First-principles data

B1 LiCl, at a pressure of 12 GPa by LDA => CBM effective mass 0.37 m_0
Cd5HgTe6 in P3m1, No. 156 by BLYP => CBM effective mass 0.04 m_0
ScGaAlN3 in P3m1, No. 156 by r²SCAN => CBM effective mass 0.26 m_0
Sc2TiSiO7 in Cm, No. 8, ε_[100] = +0.5%, uniaxial by GGA-PBEsol (remark: doubtful) => CBM effective mass 3.17 m_0
Tl2Al2SSe3 in P3m1, No. 156, ε_[1-100] = -2.4%, uniaxial by PBEsol+D3 (remark: doubtful) => CBM effective mass 0.09 m_0
HfZrGe2O8 in I-4m2, No. 119 by GGA-PBE => CBM effective mass 0.51 m_0
TaNb2VO10 in Pm, No. 6, at a pressure of 12 GPa by GGA-PBEsol (remark: doubtful) => CBM effective mass 2.09 m_0
LaScAl2O6 in P-3m1, No. 164 by GGA-PBEsol => CBM effective mass 0.41 m_0
GeSnO3 in Amm2, No. 38 by LDA => CBM effective mass 0.36 m_0
VSe in Cmcm by GGA-PBEsol (remark: doubtful: the gap is so narrow that the bands may be inverted) => CBM effective mass 0.28 m_0
galena (PbS) by GGA-PBE => CBM effective mass 0.16 m_0 [lab value: electron mass 0.16 m_e (300 K, n-type, 1-17e17 cm-3, apparent Faraday mass assuming spherical energy surfaces, Faraday rotation)]
WMoS2Se2 in Cm, No. 8 by GFN1-xTB (tight binding) (remark: doubtful: it relaxed to a cell whose proportions differ from the given one's by over 8%) => CBM effective mass 1.17 m_0
WMo3O12 in Pm, No. 6 by rev-vdW-DF2 => CBM effective mass 0.88 m_0
KBiO2 in R-3m, No. 166 by GGA-PBE => CBM effective mass 0.35 m_0
In3Al2N5 in R3m, No. 160 by GGA-PBE => CBM effective mass 0.08 m_0
HfSn2S5Se in P3m1 by r²SCAN => CBM effective mass 0.51 m_0
MgZnF4 in Cmmm by LDA => CBM effective mass 0.48 m_0
W2Mo2Se7Te in P3m1, No. 156, (0001) biaxial strain, ε = +3% by PBE+D3(BJ) => CBM effective mass 0.46 m_0
PbSrSn2O6 in P4/mmm by GGA-PBE => CBM effective mass 0.21 m_0
NaLiSe in F-43m, No. 216, (001) biaxial strain, ε = -1.5% by LDA => CBM effective mass 0.25 m_0
ZrF4 in Ccce, No. 68, at a pressure of 6 GPa by LDA (remark: doubtful) => CBM effective mass 2.89 m_0
NaTlO in P63mc, No. 186, (0001) biaxial strain, ε_∥ = +1%, ε_⊥ = 0 by WC => CBM effective mass 0.27 m_0
InGa3Al3As7 in Cm, No. 8 by rSCAN => CBM effective mass 0.08 m_0
Bi2Te2Se, sheet by GGA-PBE => CBM effective mass 0.09 m_0